Computed values

PBEsol run on RhPSe(001) surface (space group No. 198), 11.6 Å thick film finished: surface energy γ = 1.29 J/m²
PBEsol+D3(BJ) run on CePdIn4(110) surface (space group No. 63), 4.4 Å thick film (remark: doubtful: it includes the strain energy of another functional's geometry) finished: surface energy γ = 1.41 J/m²
r2SCAN+D4 run on BaGaAlTe4 (space group P4/nbm), (100) surface, 4.2 Å film finished: ionization energy = 5.45 eV
PBEsol run on UCdO4 (space group No. 166), substitutional Ag impurity at the Cd site, 1 in every 4 substituted finished: cell parameter a = 3.845 angstrom, lattice parameter c = 17.52 angstrom, average of the 8 shortest interatomic distances from the doping site = 2.461 angstrom, relative change in volume per atom = 0.392 %
PBEsol run on Li4Sr3Si2N6 (space group C2/m), C substituting for N (7-fold site), 1 in 18 finished: total magnetization of the cell = 1 Bohr magnetons, maximum local spin moment = 0.368 Bohr magnetons
r²SCAN run on SrCoAsO6 (space group No. 149), neutral native Co interstitial, 27-atom supercell finished: total magnetization of the cell = 3 Bohr magnetons, maximum local spin moment = 0.765 Bohr magnetons
r²SCAN run on InAlN2 (space group Pna21), (010) surface, 13.3 Å film finished: theoretical E_g (direct) = 1.699 eV; vs observed: Al0.5In0.5N (alloy, wurtzite, P63mc): optical gap 2.56 eV (film, sputtered on sapphire, degenerate n-type 10^20-10^21 cm-3, Burstein-Moss shifted)
HSE06 run on Ti3VC2P2(11-20) surface (space group No. 156), 6.2 Å thick film finished: electron work function = 4.21 eV
EAM (force field) run on Ti3Ni2AgAl15 (space group No. 8) (remark: doubtful: it relaxed to a cell whose proportions differ from the given one's by over 8%) finished: V/N = 16.4 Å³ per atom
r2SCAN+rVV10 run on Ti2FePtSb2 (space group No. 122) finished: V/N = 18.1 Å³ per atom
MACE-MPA-0 (machine-learned potential) run on SmCoGe (space group Pnma) finished: formation energy from the elements = -0.61 eV/atom
vdW-DF-cx run on LaAlGe (lanthanum aluminum germanide), slab model of the (110) surface, t ≈ 8 Å, outermost Al atoms replaced with Ga finished: theoretical band gap = 0.00 eV
r2SCAN+D3(BJ)-ATM run on W11Mo5 (space group No. 6), neutral W vacancy (site 1 of 8), 32-atom simulation cell, W-rich chemical potentials (remark: doubtful) finished: formation enthalpy = 3.69 eV
PBEsol+DMFT run on K2AgVCl6(10-10) surface (space group No. 164), 11.9 Å thick film finished: largest paramagnetic-state d-shell local moment at long times = 2.029 Bohr magnetons, largest equal-time local magnetic moment of any d shell = 2.244 Bohr magnetons
PBEsol run on YNbN2 (space group No. 62), neutral N vacancy (next to 2 Nb), 32-atom supercell finished: DOS near E_F (about ±0.4 eV) = 0.339 states/eV per atom
HISS run on Mo2S2SeTe, 2D sheet finished: theoretical largest gap near E_F = 2.087 eV, theoretical occupied-unoccupied gap = 2.087 eV
PBEsol run on LiGaSi (space group F-43m), (110) surface, 10.3 Å film finished: surface energy γ = 1.06 J/m²
SCAN+rVV10 run on Ti3Pt4Si4 (space group No. 71) finished: V/N = 14.7 Å³ per atom
MACE-MPA-0 (machine-learned potential) run on Ti6Co7(10-11) surface (space group No. 166), 12.1 Å thick film finished: surface energy γ = 2.30 J/m²
r2SCAN+SOC run on TiRuIrSn (space group No. 119), substitutional Zn impurity at the Sn site, 1 in every 8 substituted finished: DOS near E_F (about ±0.4 eV) = 0.364 states/eV per atom
MGGAC run on CaWO4 (calcium tungstate) (space group No. 13), (010) face, 11.5 Å thick film finished: ionization energy = 7.74 eV
SevenNet-l3i5 (machine-learned potential) run on Ta6AgAu3 (space group No. 38) finished: bulk elastic modulus = 174 GPa
HSE06 run on InGa2Al2P5(010) surface (space group No. 8), 3.9 Å thick film finished: mean nearest-neighbour (NN) spacing = 2.309 angstrom, slab thickness between the outermost nuclei = 2.553 angstrom, shortest nearest-neighbor distance = 2.283 angstrom
r²SCAN run on CuCdAlTe3 (space group No. 8), substitutional Mn impurity at the Cu site, 1 in every 6 substituted finished: cell parameter a = 14.54 angstrom, unit cell dimension b = 4.459 angstrom, lattice parameter c = 6.212 angstrom, average of the 4 shortest interatomic distances from the doping site = 2.728 angstrom, relative change in volume per atom = 1.801 %
r2SCAN+D3(BJ)-ATM+SOC run on Ag3Cu4(010) surface (space group No. 8), 6.9 Å thick film finished: electron work function = 4.19 eV
PET-OMat-S (machine-learned potential) run on In2Ga3PSb4 (space group R3m), (11-20) surface, 8.7 Å film finished: surface energy γ = 0.30 J/m²
PBEsol run on Y2N(10-11) surface (space group No. 166), 8.9 Å thick film finished: DOS near E_F (about ±0.2 eV) = 1.084 states/eV per atom
HSE06 run on In4P3As(11-20) surface (space group No. 156), 6.3 Å thick film finished: surface energy γ = 0.61 J/m²
optB86b-vdW run on Mg5STe4(100) surface (space group No. 119), 6.7 Å thick film (remark: doubtful: the cells may differ in a second way, such as a distortion that only some of them made, so their differences needn't come from the stated change) finished: theoretical E_g (direct) = 2.114 eV
PBEsol run on SrGd2O4 (space group No. 227), substitutional K impurity at the Sr site, 1 in every 4 substituted finished: substitution energy E_sub = 4.16 eV
TPSS run on ScInAl2N4 (space group No. 156), neutral interstitial Li atom, 32-atom cell, μ_i = μ_i(pure element) (remark: doubtful: it includes the strain energy of another functional's geometry) finished: formation enthalpy = 1.20 eV
MACE-MPA-0 (machine-learned potential) run on HfTaVC2 (space group No. 160) finished: softest optical mode frequency at q = 0 (negative if unstable) = 86.46 cm^-1